First-principles data

subsurface interstitial F under the Sc-terminated ScSi(010) surface (axes c < a < b, the most weakly bound atom of an adsorbed layer of 5.2 F atoms/nm² (3 per cell), with the others left on the surface, most stable site 2.15 to 4.3 Å deep) was studied in BEEF-vdW on rescaled rev-vdW-DF2 geometries (remark: the same calculation in rev-vdW-DF2 missed its lab check on pure metals), where its ΔE vs. F(ads) equals 1.40 eV.

Within rev-vdW-DF2, subsurface interstitial F under the Al-terminated NiAl(100) surface (1.5 F atoms/nm², most stable site up to 2.15 Å deep) (remark: this method missed its lab check on pure metals) is found to have a ΔE vs. F(ads) of 3.89 eV.